DFT results

Q: What does r2SCAN+U give for VSbO5 (P2_12_12_1)?
A: The formation energy is -1.94 eV per atom.

Task: estimate the r2SCAN result for CuSr4Li7Si4O16 (P2).
Answer: cell volume per atom 11.2 Å³/atom

Q: What does r2SCAN give for a neutral N vacancy in Mn4VN5 (I4/mmm) (N-rich)?
A: The defect formation enthalpy ΔH_f is 0.58 eV.

Task: estimate the r2SCANh result for RuBe8Ge7P16 (P-4).
Answer: net spin moment 0.00 μB/atom